First-principles data

At the HSE level, TaCo<sub>6</sub>Al intermetallic in P-6m2 shows a mean density of states in a window of roughly ±0.4 eV centred on E<sub>F</sub> of 0.258 states/eV per atom, a spin polarization near the Fermi level of -6.34 % and a maximum local spin moment of 1.665 μ_B.
According to r²SCAN+SOC, Pd substituting for Ir in IrO2 in Pa-3 (1 in 16) has a mean density of states in a window of roughly ±0.4 eV centred on E<sub>F</sub> of 0.575 states/eV per atom.
According to r²SCAN+SOC, a Cl<sub>S</sub> center (next to 3 Al and 1 Zn) in zinc aluminum sulfide (ZnAl<sub>5</sub>S<sub>8</sub>) in F-43m (sublattice concentration 1/32) (remark: doubtful) has a mean density of states in a window of roughly ±0.4 eV centred on E<sub>F</sub> of 0.155 states/eV per atom.
According to r²SCAN, a Ru<sub>Cu</sub> center in CsCl-type PdCu (sublattice concentration 1/16) has a mean density of states in a window of roughly ±0.4 eV centred on E<sub>F</sub> of 0.643 states/eV per atom, a spin polarization near the Fermi level of -8.51 %, a total magnetization of the cell of 4.194 μ_B and a maximum local spin moment of 2.402 μ_B.
According to r²SCAN+rVV10, an Ag<sub>Fe</sub> center in iron monosilicide in Pm-3m (with 3.7% silver) (remark: doubtful) has a mean density of states in a window of roughly ±0.4 eV centred on E<sub>F</sub> of 0.449 states/eV per atom.
According to r²SCAN+rVV10, a Ta<sub>W</sub> center in NbW<sub>3</sub>CN<sub>3</sub> in P-6m2 (sublattice concentration 1/9) has a mean density of states in a window of roughly ±0.4 eV centred on E<sub>F</sub> of 0.312 states/eV per atom.
According to HISS, strontium platinum zinc antimonide (SrPt<sub>4</sub>ZnSb) in P-1 has a mean density of states in a window of roughly ±0.4 eV centred on E<sub>F</sub> of 0.204 states/eV per atom.
At the r²SCAN level, PtGaAl<sub>4</sub> intermetallic in Fddd (remark: doubtful) shows a mean density of states in a window of roughly ±0.4 eV centred on E<sub>F</sub> of 0.232 states/eV per atom.
At the r²SCAN level, an Au<sub>Pd</sub> center (site 3 of 4) in HfPd<sub>9</sub>Zn<sub>2</sub> intermetallic in P4/mmm (sublattice concentration 1/18) shows a mean density of states in a window of roughly ±0.4 eV centred on E<sub>F</sub> of 0.701 states/eV per atom.
According to r²SCAN, a Pb<sub>Ti</sub> center in AlB2-type titanium diboride (with 12.5% lead) has a mean density of states in a window of roughly ±0.4 eV centred on E<sub>F</sub> of 0.215 states/eV per atom.
At the rSCAN level, a Rh<sub>Ti</sub> center in γ-titanium aluminide in P4/mmm (with 25% rhodium) shows a mean density of states in a window of roughly ±0.4 eV centred on E<sub>F</sub> of 0.731 states/eV per atom.
According to r²SCAN+rVV10, titanium platinum germanide (Ti<sub>2</sub>Pt<sub>9</sub>Ge) in P4/mmm has a mean density of states in a window of roughly ±0.4 eV centred on E<sub>F</sub> of 0.497 states/eV per atom.